AgZnF₄ (space group P2₁/c) / DFT (r2SCAN) / me* (DOS) 21 mₑ / NC (300 K) 2.4e+21 per cm³ / separation between the lowest conduction band and the next one of the same spin 0.00 eV / effective mass of holes 6.2 mₑ / mh* (DOS) 6.6 mₑ / 300 K effective density of valence-band states NV 4.2e+20 per cm³
DyMoO₄Br (space group P1̄) / DFT (r2SCAN) / me* (DOS) 1.7 mₑ / NC (300 K) 5.7e+19 per cm³ / energy difference between the first and second conduction bands 0.18 eV / effective mass of holes 1.1 mₑ / mh* (DOS) 5.6 mₑ / 300 K effective density of valence-band states NV 3.3e+20 per cm³
IrSbSe (space group Pca2₁) / DFT (r2SCAN) / me* (DOS) 0.68 mₑ / NC (300 K) 1.4e+19 per cm³ / energy difference between the first and second conduction bands 0.45 eV / effective mass of holes 0.50 mₑ / mh* (DOS) 1.7 mₑ / 300 K effective density of valence-band states NV 5.7e+19 per cm³
Zr3Pd3Sb4 (space group I-43d) / DFT (r2SCAN) / me* (DOS) 0.75 mₑ / NC (300 K) 1.6e+19 per cm³ / energy difference between the first and second conduction bands 0.00 eV / effective mass of holes 1.3 mₑ / mh* (DOS) 7.2 mₑ / 300 K effective density of valence-band states NV 4.9e+20 per cm³
CoCr₃(PO₄)₄ (space group Pm) / r2SCAN+U / me* (DOS) 9.3 mₑ / NC (300 K) 7.2e+20 per cm³ / separation between the lowest conduction band and the next one of the same spin 0.01 eV / ΔE from CBM to opposite-spin CBM 2.83 eV / effective mass of holes 3.7 mₑ / mh* (DOS) 3.4 mₑ
C₆H₉F₆NdO₉ (space group P1̄) / r2SCAN+rVV10 / me* (DOS) 3.3 mₑ / NC (300 K) 1.5e+20 per cm³ / energy difference between the first and second conduction bands 0.23 eV / effective mass of holes 23 mₑ / mh* (DOS) 13 mₑ / 300 K effective density of valence-band states NV 1.2e+21 per cm³
Rb₂NiCo₂S₄ (space group Fmmm) / DFT (r2SCAN) / me* (DOS) 7.5 mₑ / NC (300 K) 5.2e+20 per cm³ / separation between the lowest conduction band and the next one of the same spin 0.00 eV / effective mass of holes 14 mₑ / mh* (DOS) 12 mₑ / 300 K effective density of valence-band states NV 1e+21 per cm³
CaGeBr (space group R3̄m) / r2SCAN+rVV10 / me* (DOS) 1.0 mₑ / NC (300 K) 2.6e+19 per cm³ / energy difference between the first and second conduction bands 1.06 eV / effective mass of holes 0.63 mₑ / mh* (DOS) 0.63 mₑ / 300 K effective density of valence-band states NV 1.3e+19 per cm³
LaAlGe₂O₇ (space group P2₁/c) / DFT (r2SCAN) / me* (DOS) 0.43 mₑ / NC (300 K) 7e+18 per cm³ / energy difference between the first and second conduction bands 1.09 eV / effective mass of holes 3.0 mₑ / mh* (DOS) 4.0 mₑ / 300 K effective density of valence-band states NV 2e+20 per cm³
BaAgAs (space group P63/mmc) / r2SCAN+rVV10 / me* (DOS) 0.13 mₑ / NC (300 K) 1.2e+18 per cm³ / energy difference between the first and second conduction bands 0.05 eV / effective mass of holes 0.19 mₑ / mh* (DOS) 0.37 mₑ / 300 K effective density of valence-band states NV 5.7e+18 per cm³
Al₈Ta₆O₂₇F (space group P1) / DFT (r2SCAN) / me* (DOS) 5.4 mₑ / NC (300 K) 3.2e+20 per cm³ / separation between the lowest conduction band and the next one of the same spin 4.26 eV / ΔE from CBM to opposite-spin CBM 4.35 eV / effective mass of holes 7.2 mₑ / mh* (DOS) 8.6 mₑ
Tl₃Sr₂UTe₆ (space group C2/m) / r2SCAN+rVV10 / me* (DOS) 6.7 mₑ / NC (300 K) 4.3e+20 per cm³ / separation between the lowest conduction band and the next one of the same spin 0.03 eV / effective mass of holes 1.8 mₑ / mh* (DOS) 1.8 mₑ / 300 K effective density of valence-band states NV 5.9e+19 per cm³
Cs₄PbO₄ (space group P2₁/c) / r2SCAN+rVV10 / me* (DOS) 0.53 mₑ / NC (300 K) 9.6e+18 per cm³ / energy difference between the first and second conduction bands 0.56 eV / effective mass of holes 18 mₑ / mh* (DOS) 9.4 mₑ / 300 K effective density of valence-band states NV 7.3e+20 per cm³
MgMn₄O₈ (space group Imm2) / r2SCAN+U / me* (DOS) 0.57 mₑ / NC (300 K) 1.1e+19 per cm³ / separation between the lowest conduction band and the next one of the same spin 0.41 eV / ΔE from CBM to opposite-spin CBM 0.18 eV / effective mass of holes 2.5 mₑ / mh* (DOS) 3.8 mₑ
K₄U₃TiO₁₂ (space group I4/mmm) / r2SCAN+U / me* (DOS) 24 mₑ / NC (300 K) 3e+21 per cm³ / separation between the lowest conduction band and the next one of the same spin 0.41 eV / mh* (DOS) 25 mₑ / 300 K effective density of valence-band states NV 3.2e+21 per cm³ / energy separation to the next valence band of the same spin 0.83 eV
Ca₂HfVO₆ (space group P2₁/c) / r2SCAN+U / me* (DOS) 2.1 mₑ / NC (300 K) 7.7e+19 per cm³ / separation between the lowest conduction band and the next one of the same spin 0.00 eV / ΔE from CBM to opposite-spin CBM 0.70 eV / effective mass of holes 6.9 mₑ / mh* (DOS) 6.4 mₑ
BaSrAsI (space group R3m) / r2SCAN+rVV10 / me* (DOS) 1.1 mₑ / NC (300 K) 2.8e+19 per cm³ / energy difference between the first and second conduction bands 1.71 eV / effective mass of holes 3.5 mₑ / mh* (DOS) 10 mₑ / 300 K effective density of valence-band states NV 8.3e+20 per cm³
Ba(BrO₃)₂ (space group C2/c) / DFT (r2SCAN) / me* (DOS) 4.7 mₑ / NC (300 K) 2.6e+20 per cm³ / energy difference between the first and second conduction bands 0.21 eV / effective mass of holes 6.8 mₑ / mh* (DOS) 12 mₑ / 300 K effective density of valence-band states NV 1.1e+21 per cm³
Gd2Zr2O5Se2 (space group I4/mmm) / DFT (r2SCAN) / me* (DOS) 2.0 mₑ / NC (300 K) 7.1e+19 per cm³ / separation between the lowest conduction band and the next one of the same spin 0.02 eV / effective mass of holes 0.72 mₑ / mh* (DOS) 2.1 mₑ / 300 K effective density of valence-band states NV 7.9e+19 per cm³
Rb₃SmTm₂Te₆ (space group C2/m) / r2SCAN+rVV10 / me* (DOS) 1.3 mₑ / NC (300 K) 3.9e+19 per cm³ / energy difference between the first and second conduction bands 0.22 eV / effective mass of holes 0.52 mₑ / mh* (DOS) 1.0 mₑ / 300 K effective density of valence-band states NV 2.6e+19 per cm³
C10H22Cl2CuN2O8S2 (space group P-1) / r2SCAN+rVV10 / me* (DOS) 6.8 mₑ / NC (300 K) 4.5e+20 per cm³ / separation between the lowest conduction band and the next one of the same spin 2.82 eV / ΔE from CBM to opposite-spin CBM 2.83 eV / effective mass of holes 7.4 mₑ / mh* (DOS) 3.7 mₑ
beta-MnO₂ (space group P4₂/mnm) / r2SCAN+U / me* (DOS) 0.58 mₑ / NC (300 K) 1.1e+19 per cm³ / separation between the lowest conduction band and the next one of the same spin 0.86 eV / effective mass of holes 2.1 mₑ / mh* (DOS) 2.6 mₑ / 300 K effective density of valence-band states NV 1e+20 per cm³
MgIn₂GeO₆ (space group R3) / DFT (r2SCAN) / me* (DOS) 0.26 mₑ / NC (300 K) 3.4e+18 per cm³ / energy difference between the first and second conduction bands 3.03 eV / effective mass of holes 3.1 mₑ / mh* (DOS) 11 mₑ / 300 K effective density of valence-band states NV 8.9e+20 per cm³
C8H8N2O2S4Zn (space group P-1) / r2SCAN+rVV10 / me* (DOS) 8.2 mₑ / NC (300 K) 5.9e+20 per cm³ / energy difference between the first and second conduction bands 0.00 eV / effective mass of holes 12 mₑ / mh* (DOS) 13 mₑ / 300 K effective density of valence-band states NV 1.2e+21 per cm³
Lu₂Pd₂O₇ (space group Fd3̄m) / DFT (r2SCAN) / me* (DOS) 1.8 mₑ / NC (300 K) 6e+19 per cm³ / energy difference between the first and second conduction bands 0.00 eV / effective mass of holes 1.9 mₑ / mh* (DOS) 5.7 mₑ / 300 K effective density of valence-band states NV 3.4e+20 per cm³
NaBiMoReO₈ (space group I4̄) / r2SCAN+U / me* (DOS) 6.1 mₑ / NC (300 K) 3.8e+20 per cm³ / separation between the lowest conduction band and the next one of the same spin 0.04 eV / effective mass of holes 3.5 mₑ / mh* (DOS) 8.0 mₑ / 300 K effective density of valence-band states NV 5.7e+20 per cm³
BiCu3S3 (space group P212121) / DFT (r2SCAN) / me* (DOS) 2.9 mₑ / NC (300 K) 1.2e+20 per cm³ / energy difference between the first and second conduction bands 0.00 eV / effective mass of holes 1.2 mₑ / mh* (DOS) 1.6 mₑ / 300 K effective density of valence-band states NV 5.1e+19 per cm³
K5I4Cl (space group Immm) / r2SCAN+rVV10 / me* (DOS) 0.36 mₑ / NC (300 K) 5.4e+18 per cm³ / energy difference between the first and second conduction bands 0.95 eV / effective mass of holes 2.1 mₑ / mh* (DOS) 2.4 mₑ / 300 K effective density of valence-band states NV 9.2e+19 per cm³
AlVO₄ (space group I4̄) / DFT (r2SCAN) / me* (DOS) 8.1 mₑ / NC (300 K) 5.8e+20 per cm³ / energy difference between the first and second conduction bands 0.23 eV / effective mass of holes 2.5 mₑ / mh* (DOS) 10 mₑ / 300 K effective density of valence-band states NV 8.1e+20 per cm³
KCrF3 (space group P4/mmm) / r2SCAN+U / me* (DOS) 5.2 mₑ / NC (300 K) 3e+20 per cm³ / separation between the lowest conduction band and the next one of the same spin 0.71 eV / effective mass of holes 8.5 mₑ / mh* (DOS) 19 mₑ / 300 K effective density of valence-band states NV 2e+21 per cm³
ZnGe₂Br₆ (space group C2/c) / r2SCAN+rVV10 / me* (DOS) 3.7 mₑ / NC (300 K) 1.8e+20 per cm³ / energy difference between the first and second conduction bands 0.00 eV / effective mass of holes 0.72 mₑ / mh* (DOS) 1.2 mₑ / 300 K effective density of valence-band states NV 3.2e+19 per cm³
LiAgNpBr₆ (space group P3̄1c) / r2SCAN+rVV10 / me* (DOS) 10 mₑ / NC (300 K) 8.5e+20 per cm³ / separation between the lowest conduction band and the next one of the same spin 0.00 eV / ΔE from CBM to opposite-spin CBM 0.66 eV / effective mass of holes 6.1 mₑ / mh* (DOS) 7.5 mₑ